RPBE//rev-vdW-DF2 gives the elementary step SiH$_{2}$F$_{2}$* + * → SiHF$_{2}$* + H* on NbSi$_{2}$(10$\bar{1}$2) with Si termination (remark: not checked against measurements) an energy of reaction with all species adsorbed separately of -0.28 eV.

HSE predicts that a $\mathrm{Ga_{Hf}}$ center in ordered Hf$_{0.5}$Zr$_{0.5}$O$_{2}$ (P2$_{1}$) (ordered structure, atoms exchanged with the bulk elements) (remark: a hybrid suits this metal reservoir poorly; not checked against measurements) has a formation energy (E$_{F}$ = E$_{g}$/2) of 6.17 eV, a preferred defect charge q with the electron chemical potential at mid-gap of -1 e, an E$_{f}$(q = +1, E$_{F}$ = E$_{VBM}$) of 6.59 eV and an E$_{f}$(q = -1, E$_{F}$ = E$_{VBM}$) of 9.04 eV.

rev-vdW-DF2//r2SCAN+rVV10 gives Si(nPr)Cl3 adsorbed on dried amorphous SiO2, with strained, exposed Si and 1.4 free OH per nm² (molecular adsorption, coverage 0.69 nm⁻²) (remark: the same calculation in r2SCAN+rVV10 missed its lab check; one small patch, and a learned potential made the glass; the surface is metastable, as it has a lower form; at best metastable, as a reacted form is lower in r2SCAN+rVV10) an E$_{ad}$ (negative values indicate attraction to the surface) of -0.70 eV.

optB88-vdW//r2SCAN+rVV10 gives the reaction [C2H5O]* + MoO2Cl2 → Cl* + [C2H5O]MoO2Cl at a full inhibitor layer of ethanol (bound by EtOH → C2H5O* + H*; 5.1 per nm²) on bare C54-phase TiSi$_{2}$(001) (simulation cell cross-section 1.57 nm²) (remark: not checked against measurements; other bonds change too; the slab has a lower form) a reaction energy to the adsorbed products, relative to the separated reactants of -0.67 eV and a ΔE$_{rxn}$ (separated reactants → separated products) of 0.03 eV.

HSE gives a regular Al-O bond near the interface of Al2O3 on Ga-terminated GaAs(001) (1.2 Å into the amorphous Al2O3 from interface 1, the upper cation-terminated (001) face of GaAs against Al2O3, total charge 0, reaction: Al-O + HF → Al-F + H-O) (remark: one path at one site in one model; the bonds that change differ from those named; may include a change elsewhere in the stack; not checked against measurements) an energy of the transition state with respect to the neutral site plus free HF of 0.89 eV and an E$_{FS}$ − E(site⁰) − E(HF, gas) of -0.68 eV.

rev-vdW-DF2 gives AlCl3 adsorbed on W(110) (remark: some starts fell apart, so it may be short-lived) an adsorption-induced change in zero-point energy of 0.01 eV, a net Bader charge of the adsorbate of -0.37 e, a work function change upon adsorption at one adsorbate per 1.14 nm² of 0.36 eV and a highest harmonic vibrational frequency of the adsorbate of 510 cm⁻¹.

r2SCAN+rVV10//rev-vdW-DF2 predicts that the loss of one H atom from adsorbed CCHCH$_{2}$CCCH$_{2}$CH$_{2}$CO to the Ru(0001) surface, leaving CCHCHCCCH$_{2}$CH$_{2}$CO* and H* (remark: the same calculation in rev-vdW-DF2 missed its lab check) has an activation energy from the adsorbed reactant of 0.51 eV.

HSE06 on r2SCAN geometries predicts that an O atom (bonded to 2 In, 1 Ga and 1 Zn; to 2 In and 1 Ga without the defect; 3.41 Å from the defect) at interstitial H (charge -1; as a hydroxyl; nearest metals Ga at 2.4 Å, In at 2.8 Å, In at 2.8 Å, Ga at 2.9 Å and Zn at 2.9 Å) in underdense amorphous InGaZnO$_{4}$ of density 5.53 g/cm³ (remark: such values missed their lab check; a learned potential made the glass; it may ionize in a larger cell; metals trap two of the electrons, and in HSE06 such forms are almost never as stable as charge +1; includes a lasting rearrangement of the glass) has a ¹⁷O quadrupolar coupling constant C_Q of 4.36 MHz.

RPBE//rev-vdW-DF2 gives the reaction AlH2(CH3O)* → AlH2* + CH3O* on Al-terminated Al3Ta(110) (remark: the top lies below the separated reactants or products) an activation energy from the adsorbed reactant of 0.52 eV and a TS energy vs. gas-phase reactant of -1.32 eV.

optB88-vdW//rev-vdW-DF2 predicts that the reaction CH$_{3}$C(O)NCH* + O* → CH$_{3}$C(O)NC* + OH* on the Rh(111) surface (remark: the same calculation in rev-vdW-DF2 missed its lab check) has an E$_{a}$ relative to separately adsorbed reactants of 1.56 eV.

PBEsol (partly with r2SCAN force constants) + T-matrix and Boltzmann transport predicts that a $\mathrm{Pt_{C}}$ center in zinc blende SiC (with 1 × 10²⁰ cm⁻³ of charge-neutral defects) (remark: the same calculation in r2SCAN missed its lab check; from a small supercell, whose images affect the defect strongly) has a mean phonon-defect scattering rate τ⁻¹ at 2 THz from the force-constant perturbation V$_{K}$ alone of 0.18 ns⁻¹, a mean phonon-defect scattering rate τ⁻¹ at 3 THz from the force-constant perturbation V$_{K}$ alone of 1.2 ns⁻¹, a mean phonon-defect scattering rate τ⁻¹ at 4 THz from the force-constant perturbation V$_{K}$ alone of 5.5 ns⁻¹, a mean phonon-defect scattering rate τ⁻¹ at 6 THz from the force-constant perturbation V$_{K}$ alone of 150 ns⁻¹, a mean phonon-defect scattering rate τ⁻¹ at 8 THz from the force-constant perturbation V$_{K}$ alone of 140 ns⁻¹ and a mean phonon-defect scattering rate τ⁻¹ at 12 THz from the force-constant perturbation V$_{K}$ alone of 96 ns⁻¹.

LAK on r2SCAN geometries predicts that an O atom (bonded to 2 In and 2 Zn; 3.63 Å from the defect) at an O vacancy (charge +2; the missing O was bonded to 1 In, 1 Ga and 2 Zn; nearest metals Zn at 2.1 Å, Zn at 2.2 Å, In at 2.4 Å, Ga at 2.5 Å and In at 3.0 Å) in a-In–Ga–Zn–O with cation ratio In:Ga:Zn = 2:1:3 (remark: such values missed their lab check; a learned potential made the glass) has a ¹⁷O quadrupolar coupling constant C_Q of -3.03 MHz.

GGA-PBEsol gives wurtzite Al0.67Sc0.33N with Hf on 6.25% of the cation sites and compensating vacancies on 2.08% of the cation sites (stress-free, one quasi-random Al28Sc16Hf3N48 cell) (remark: not checked against measurements) a unit-cell edge length a of 3.319 Å and a lattice constant c of 4.912 Å.

TASK on r2SCAN geometries gives β-Ga2O3 (C2/m) with Hf on 2.5% of the Ga sites (9.5×10²⁰ cm⁻³) (periodic array of neutral dopants, site beside 6 O, at the undoped r2SCAN lattice, no spin-orbit coupling) (remark: not checked against measurements) an electron Fermi energy (E$_{F}$ − E$_{c}$) with the donors replaced by host atoms and their electrons compensated by jellium of 0.976 eV.

PBE0-D3(BJ)/SMD//B3LYP-D4 gives the aqueous-phase hydrolysis of the Sn-O linkage by H$_{3}$O⁺ in the Sn(OH)$_{3}$-OSn(OH)$_{3}$ cluster representing SnO$_{2}$ (2 more waters included explicitly, 1 mol dm⁻³ etchant, proceeds by hydrolysis) (remark: this method missed its lab check; includes the metal's uptake of water; the metal may hold too few waters; forms with a further bridge, which can be much lower, were left out) a Gibbs free energy of association of the separated reactants into the reactant complex at 25 °C of -67.5 kJ mol⁻¹, a ΔG‡ (Sn–O cleavage, 25 °C, vs. separated reactants) of -16.9 kJ mol⁻¹ and a Gibbs free energy of the product complex relative to the separated reactants at 25 °C of -30.6 kJ mol⁻¹.

HSE gives O interstitial in amorphous In-Ga-Zn-O (In:Ga:Zn = 1:4:1) (at a site where it rests at charge 0 as a peroxide ion, with O bonded to Ga at 1.91 Å, Zn at 1.94 Å, and O bonded to Ga at 1.86 Å, In at 2.26 Å, Fermi level at the conduction band minimum, against ½O2) (remark: a learned potential made the glass; not checked against measurements, and a related check on crystals missed; one site in one model) a formation energy of the defect in the -2 charge state of -1.45 eV.

rev-vdW-DF2//r2SCAN+rVV10 gives the reaction N-H* + WCl5 → N-WCl4* + HCl at a full inhibitor layer of acetic acid (bound by AcOH + NH2* → C2H3O2* + NH3; 4.3 per nm²) on amorphous Si$_{3}$N$_{4}$ with surface densities of 4.3 NH$_{2}$ and 4.3 NH per nm² (simulation cell cross-section 1.16 nm²) (remark: not checked against measurements; its edge-sharing tetrahedra may be unusually reactive; one patch of a glass that a learned potential made; the slab has a lower form) an apparent barrier (transition state vs. separated reactants) of 0.89 eV, a transition-state energy relative to the adsorbed state of 1.79 eV, an inhibitor-induced shift in transition-state energy (inhibited minus uninhibited surface, each at its best site) of 2.19 eV, a reaction energy to the adsorbed products, relative to the separated reactants of -0.54 eV and a ΔE$_{rxn}$ (separated reactants → separated products) of 0.00 eV.

HSE06 at r2SCAN's lattice gives the $\mathrm{V_{O}}$–$\mathrm{C_{N}}$ center in sinoite (Si$_{2}$N$_{2}$O) (charge 0, C1 symmetry, atom: the defect's C, with 3 Si as neighbours) an Einstein frequency along the stiffest axis (all other atoms fixed) of 882 cm⁻¹.

r2SCAN+rVV10 predicts that clean alpha-phase Al$_{2}$O$_{3}$(1$\bar{1}$02) substrate after HF adsorption (coverage 0.82 per nm², reacted: split into F (on Al) and H (on O), 1 F-H bond opened) (remark: not checked against measurements) has an adsorption energy with surface reaction, referenced to the gas-phase molecule (exothermic negative) of -2.25 eV.

ωB97X-D3(BJ) predicts that gaseous Hf(OSi(NH2)3)Cl3 has a permanent electric dipole moment (μ) of 6.95 D.

r2SCAN with HSE06 band edges predicts that a $\mathrm{Pd_{Y}}$ center in C-type Y$_{2}$O$_{3}$ (site 8a, first coordination shell 6 × O, average site–O distance 2.28 Å) (remark: such peaks were too low in GaN) has an emission peak energy for radiative electron capture in charge state 0 of 1.63 eV.

transition-state theory on r2SCAN+rVV10 (no better than guessing on published processes) gives the initial uptake of RuO4 with no inhibitor on bare Ru(0001) versus α-cristobalite SiO2(101) with 4.9 NH2 per nm² (precursor at 10 Pa) (remark: this method missed its lab check on sticking probabilities; first steps on ideal surfaces, not a film's selectivity; the limits are for a further step that takes 1 s or no time; the slab has a lower form; this approach missed its lab check on selectivity; uptake on Ru(0001) may be too high) a lower limit of log10 of the uptake rate on Ru(0001) over that on aminated cristobalite (150 °C) of 14.5, a lower limit of log10 of the uptake rate on Ru(0001) over that on aminated cristobalite (250 °C) of 12.4, a lower limit of log10 of the uptake rate on Ru(0001) over that on aminated cristobalite (350 °C) of 10.9, a upper limit of log10 of the uptake rate on Ru(0001) over that on aminated cristobalite (150 °C) of 21.9, a upper limit of log10 of the uptake rate on Ru(0001) over that on aminated cristobalite (250 °C) of 21.0 and a upper limit of log10 of the uptake rate on Ru(0001) over that on aminated cristobalite (350 °C) of 20.3.

LAK on r2SCAN geometries gives an O atom (bonded to 1 Ga and 2 Zn; 3.11 Å from the defect) at an O vacancy holding one H (charge -1; as H on metal; the missing O was bonded to 2 Ga and 2 Zn; nearest metals Ga at 1.8 Å, Zn at 2.6 Å, Zn at 2.8 Å, Zn at 3.3 Å and Zn at 3.4 Å) in a-Ga-Zn-O (cation ratio Ga:Zn = 1:2) (remark: such values missed their lab check; a learned potential made the glass; metals trap two of the electrons, and in HSE06 such forms are almost never as stable as charge +1; includes a lasting rearrangement of the glass) a ¹⁷O quadrupolar coupling constant C_Q of 4.41 MHz.

scalar-relativistic r2SCAN predicts that a pair of neutral Br and Pd atoms in vacuum (lowest state identified, spin-unrestricted SCF) has an excess of α over β electrons at an interatomic distance of 0.8 Å of 1, an excess of α over β electrons at an interatomic distance of 0.9 Å of 1, an excess of α over β electrons at an interatomic distance of 1 Å of 1, an excess of α over β electrons at an interatomic distance of 1.1 Å of 1, an excess of α over β electrons at an interatomic distance of 1.2 Å of 1 and an excess of α over β electrons at an interatomic distance of 1.3 Å of 1.